Calculated properties

orthorhombic Y₄C₅ (Pbam), S as a dilute alloying solute by r2SCAN meta-GGA => heat of solution of S on C's site -3.80 eV, heat of solution of S on C's site at saturation 1.11 eV, change of volume by one atom of S on C's site 5.1 Å³
V2AlC MAX phase (P63/mmc), dilute S solute by r2SCAN meta-GGA => heat of solution of S on C's site 0.02 eV, heat of solution of S on C's site at saturation 2.41 eV, change of volume by one atom of S on C's site 9.0 Å³
cubic tantalum carbide, S as a dilute alloying solute by r2SCAN meta-GGA => heat of solution of S on C's site 1.15 eV, heat of solution of S on C's site at saturation 2.64 eV, change of volume by one atom of S on C's site 10.0 Å³
monoclinic Ti₂NbC₂ (C2/c), S as a dilute alloying solute by r2SCAN meta-GGA => heat of solution of S on C's site -1.71 eV, heat of solution of S on C's site at saturation 1.57 eV, change of volume by one atom of S on C's site 8.6 Å³
rock-salt TiC (Fm-3m), dilute S solute by DFT-LDA => heat of solution of S on C's site -1.55 eV, heat of solution of S on C's site at saturation 1.38 eV, change of volume by one atom of S on C's site 8.8 Å³
hexagonal tungsten carbide, S as a dilute alloying solute by r2SCAN meta-GGA => heat of solution of S on C's site 0.28 eV, heat of solution of S on C's site at saturation 1.64 eV, change of volume by one atom of S on C's site 7.4 Å³
orthorhombic Hf₄AlC₂ (Cmcm), S as a dilute alloying solute by r2SCAN meta-GGA => heat of solution of S on C's site -3.23 eV, heat of solution of S on C's site at saturation 0.29 eV, change of volume by one atom of S on C's site 9.1 Å³
rhombohedral ZrNbC₂ (R3̄m), S as a dilute alloying solute by r2SCAN meta-GGA => heat of solution of S on C's site -0.34 eV, heat of solution of S on C's site at saturation 1.85 eV, change of volume by one atom of S on C's site 10.5 Å³